Calculated properties

* Sc2Ge2S5 in P-3m1, sheet, 1 layer: DFT (LDA) E_form -1.26 eV atom⁻¹
* CaN2 in #139: DFT-PBEsol atomic volume 12.4 Å³ per atom